1. gaseous Nb(NH2)3, name: triamidoniobium: binary-encounter-Bethe (BEB) theory on G0W0 levels//ωB97X-D3(BJ) (remark: not checked against measurements) total electron-impact ionization cross section at 8 eV 0.445 Å², total electron-impact ionization cross section at 10 eV 1.24 Å², total electron-impact ionization cross section at 12 eV 2.53 Å², total electron-impact ionization cross section at 15 eV 4.58 Å², total electron-impact ionization cross section at 20 eV 7.85 Å², total electron-impact ionization cross section at 30 eV 11.9 Å²
2. gaseous In(NH3), name: ammineindium: binary-encounter-Bethe (BEB) theory on G0W0 levels//ωB97X-D3(BJ) (remark: not checked against measurements) total electron-impact ionization cross section at 8 eV 2.19 Å², total electron-impact ionization cross section at 10 eV 3.14 Å², total electron-impact ionization cross section at 12 eV 4.06 Å², total electron-impact ionization cross section at 15 eV 5.17 Å², total electron-impact ionization cross section at 20 eV 6.53 Å², total electron-impact ionization cross section at 30 eV 8.26 Å²
3. gaseous ZrMeCl, name: chloro(methyl)zirconium: binary-encounter-Bethe (BEB) theory on G0W0 levels//ωB97X-D3(BJ) (remark: not checked against measurements; a ground state's spin is unsure) total electron-impact ionization cross section at 8 eV 0.308 Å², total electron-impact ionization cross section at 10 eV 1.01 Å², total electron-impact ionization cross section at 12 eV 1.94 Å², total electron-impact ionization cross section at 15 eV 4.03 Å², total electron-impact ionization cross section at 20 eV 7.10 Å², total electron-impact ionization cross section at 30 eV 10.6 Å²
4. gaseous Ru(dmae), name: (2-dimethylaminoethoxo)ruthenium: binary-encounter-Bethe (BEB) theory on G0W0 levels//ωB97X-D3(BJ) (remark: not checked against measurements; a ground state's spin is unsure) total electron-impact ionization cross section at 8 eV 1.57 Å², total electron-impact ionization cross section at 10 eV 3.27 Å², total electron-impact ionization cross section at 12 eV 5.10 Å², total electron-impact ionization cross section at 15 eV 7.95 Å², total electron-impact ionization cross section at 20 eV 13.1 Å², total electron-impact ionization cross section at 30 eV 20.0 Å²
5. gaseous MoCpBr2, name: dibromo(cyclopentadienyl)molybdenum: binary-encounter-Bethe (BEB) theory on G0W0 levels//ωB97X-D3(BJ) (remark: not checked against measurements) total electron-impact ionization cross section at 8 eV 0.0409 Å², total electron-impact ionization cross section at 10 eV 0.618 Å², total electron-impact ionization cross section at 12 eV 2.76 Å², total electron-impact ionization cross section at 15 eV 6.64 Å², total electron-impact ionization cross section at 20 eV 12.6 Å², total electron-impact ionization cross section at 30 eV 20.2 Å²
6. gaseous GeH2(NH2), name: amidodihydridogermanium: binary-encounter-Bethe (BEB) theory on G0W0 levels//ωB97X-D3(BJ) (remark: not checked against measurements) total electron-impact ionization cross section at 8 eV 0.0123 Å², total electron-impact ionization cross section at 10 eV 0.312 Å², total electron-impact ionization cross section at 12 eV 0.720 Å², total electron-impact ionization cross section at 15 eV 1.80 Å², total electron-impact ionization cross section at 20 eV 3.54 Å², total electron-impact ionization cross section at 30 eV 5.85 Å²
7. gaseous AlMe(dmae), name: (2-dimethylaminoethoxo)(methyl)aluminium: binary-encounter-Bethe (BEB) theory on G0W0 levels//ωB97X-D3(BJ) (remark: not checked against measurements) total electron-impact ionization cross section at 8 eV 0.484 Å², total electron-impact ionization cross section at 10 eV 1.04 Å², total electron-impact ionization cross section at 12 eV 1.99 Å², total electron-impact ionization cross section at 15 eV 4.07 Å², total electron-impact ionization cross section at 20 eV 8.71 Å², total electron-impact ionization cross section at 30 eV 15.5 Å²
8. gaseous IrCp(vtms)(CO), name: carbonyl(cyclopentadienyl)(vinyltrimethylsilane)iridium: binary-encounter-Bethe (BEB) theory on Hartree-Fock orbitals with an ωB97M-V threshold (remark: not checked against measurements) total electron-impact ionization cross section at 8 eV 0.116 Å², total electron-impact ionization cross section at 10 eV 0.662 Å², total electron-impact ionization cross section at 12 eV 1.95 Å², total electron-impact ionization cross section at 15 eV 5.09 Å², total electron-impact ionization cross section at 20 eV 12.4 Å², total electron-impact ionization cross section at 30 eV 23.5 Å²
9. gaseous La(tBu)Cl2, name: (tert-butyl)dichlorolanthanum: binary-encounter-Bethe (BEB) theory on G0W0 levels//ωB97X-D3(BJ) (remark: not checked against measurements) total electron-impact ionization cross section at 8 eV 0.0217 Å², total electron-impact ionization cross section at 10 eV 0.497 Å², total electron-impact ionization cross section at 12 eV 1.67 Å², total electron-impact ionization cross section at 15 eV 5.04 Å², total electron-impact ionization cross section at 20 eV 10.8 Å², total electron-impact ionization cross section at 30 eV 18.4 Å²
10. gaseous WCp(CO)(NO), name: carbonyl(cyclopentadienyl)(nitrosyl)tungsten: binary-encounter-Bethe (BEB) theory on G0W0 levels//ωB97X-D3(BJ) (remark: not checked against measurements; a ground state's spin is unsure) total electron-impact ionization cross section at 8 eV 0.259 Å², total electron-impact ionization cross section at 10 eV 1.45 Å², total electron-impact ionization cross section at 12 eV 3.01 Å², total electron-impact ionization cross section at 15 eV 5.35 Å², total electron-impact ionization cross section at 20 eV 10.3 Å², total electron-impact ionization cross section at 30 eV 17.5 Å²